Calculated properties

CsSnGaF6 (P1, #1) was studied in r2SCAN meta-GGA (remark: doubtful: this method may have relaxed the cell to another structure than the given one; without LO-TO splitting), where its maximum zone-center phonon frequency (no LO-TO splitting) equals 568 cm⁻¹.